With r²SCAN, we obtain for the (10-17) surface of rhombohedral Ba2SbI in R-3m a surface energy of 0.31 J/m2.

With r²SCAN, we obtain for the (01-12) surface of trigonal FeLiSe2 in P3m1 (remark: perhaps lowered by a distortion) a surface energy of 0.26 J/m2.

Calculations on the (1 1 1) surface of triclinic MoPt2O7 in P-1 with r²SCAN yield a surface energy of 1.17 J/m2.

With r²SCAN, we obtain for the (011) surface of Sc2BiTe in Pbcm a surface energy of 0.79 J/m2.

Calculations on the (331) surface of Ba2AuSb in Fm-3m with r²SCAN+rVV10 yield a surface energy of 0.62 J/m2.

With r²SCAN, we obtain for the (012) surface of Sc2Te3 in Fddd a surface energy of 0.45 J/m2.

With r²SCAN, we obtain for the (1 0 1) surface of tetragonal Co5Si3 in I4/mcm a surface energy of 1.69 J/m2.

Calculations on the (3 3 1) surface of zincblende CuCl in F-43m with r²SCAN (remark: perhaps lowered by a distortion) yield a surface energy of 0.13 J/m2.

With r²SCAN+rVV10, we obtain for the (11-20) surface of cinnabar-type HgSe in P3221 a surface energy of 0.37 J/m2.

With r²SCAN, we obtain for the (1 1 1) surface of tetragonal CaNaP in P4/nmm a surface energy of 0.61 J/m2.

With r²SCAN+rVV10, we obtain for the (1 0 0) surface of orthorhombic CuS2 in Pnma a surface energy of 0.39 J/m2.

Calculations on the (110) surface of Tl2HgSnTe4 in I-42m (another cut) with r²SCAN+rVV10 (remark: may be polar) yield a surface energy of 0.49 J/m2.

Calculations on the (111) surface of Ga2SnTe in I-42d with r²SCAN+rVV10 yield a surface energy of 0.68 J/m2.

With r²SCAN+rVV10, we obtain for the (1 1 1) surface of triclinic NO2 in P-1 a surface energy of 0.22 J/m2.

With r²SCAN, we obtain for the (10-12) surface of trigonal AlGaMn6Nb2Hf2 in P3m1 a surface energy of 2.32 J/m2.

With r²SCAN, we obtain for the (0001) surface of MgZr8Pb3C6 in P63/mcm a surface energy of 1.61 J/m2.

With r²SCAN, we obtain for the (1 0 -1) surface of triclinic Al5Ni3Be4O16 in P1 (remark: may be polar) a surface energy of 1.97 J/m2.

With r²SCAN+rVV10, we obtain for the (11-21) surface of hexagonal Ga2Sb2S in P-6m2 (remark: perhaps lowered by a distortion) a surface energy of 0.28 J/m2.

Calculations on the (1 2 1) surface of tetragonal Au4Ti in I4/m with r²SCAN yield a surface energy of 1.18 J/m2.

Calculations on the (2 1 1) surface of tetragonal AlFe8TaHf2 in P-4m2 with r²SCAN yield a surface energy of 2.56 J/m2.

With r²SCAN, we obtain for the (1 0 3) surface of tetragonal Fe2YGe2 in I4/mmm a surface energy of 1.23 J/m2.

With r²SCAN, we obtain for the (1 1 1) surface of cubic ZnPd2Ni in Fm-3m a surface energy of 1.82 J/m2.

Calculations on the (1 0 2) surface of monoclinic ZrSe2S in P21/m with r²SCAN+rVV10 yield a surface energy of 0.34 J/m2.

With r²SCAN, we obtain for the (14-50) surface of rhombohedral Rh6CoFe7 in R-3 a surface energy of 2.21 J/m2.

With r²SCAN, we obtain for the (1 0 -1) surface of monoclinic Zr3S in Cm a surface energy of 1.13 J/m2.

With r²SCAN, we obtain for the (0 0 1) surface of orthorhombic Cu3Co2Y in Pmma a surface energy of 1.61 J/m2.

With r²SCAN, we obtain for the (1 0 0) surface of cubic GaVTi2 in Fm-3m a surface energy of 1.89 J/m2.

With r²SCAN, we obtain for the (311) surface of K2Na2VMo3O12 in Fmmm (remark: perhaps lowered by a distortion) a surface energy of 0.64 J/m2.

Calculations on the (1 1 2) surface of tetragonal GaFe5Mn2N8 in I-4m2 with r²SCAN yield a surface energy of 1.62 J/m2.

Calculations on the (0 1 1) surface of orthorhombic NiFeGe in Cmcm with r²SCAN yield a surface energy of 1.46 J/m2.

Calculations on the (0 0 1) surface of orthorhombic Co2KTe2 in Cmcm with r²SCAN (remark: may be polar) yield a surface energy of 0.58 J/m2.

Calculations on the (100) surface of Heusler Co2MnSi in Fm-3m with r²SCAN+rVV10 yield a surface energy of 2.96 J/m2.